Simulation summary

According to r²SCANh, Zr2SiGeO8 (I-4m2) (-1% biaxial strain in the (110) plane) has a calculated bandgap energy of 6.19 eV.

At the SCAN0 level, InGa<sub>2</sub>P<sub>2</sub>As (I-4m2) (under biaxial strain of +1.2% in the (001) plane) shows a calculated bandgap energy of 2.19 eV.

At the DFT (PBEsol) level, Ag<sub>8</sub>In<sub>3</sub>Sn (Imm2) shows a calculated bandgap energy of 0.00 eV.

According to HSE06+D3(BJ), SrMgAsI (R-3m) has a calculated bandgap energy of 2.40 eV.

At the HSE06 hybrid DFT level, SrPb<sub>5</sub>Te<sub>6</sub> (C2/m) shows a calculated bandgap energy of 1.55 eV.

At the GW (G0W0@HSE06) level, Cd<sub>2</sub>SnSiAsSb<sub>3</sub> (P1) shows a calculated bandgap energy of 0.57 eV.

At the HSEsol level, AgSeO3 (P21/m) shows a calculated bandgap energy of 2.41 eV.

At the B1WC level, CuFeI4 (I-4) (remark: not the ground state) shows a calculated bandgap energy of 1.28 eV.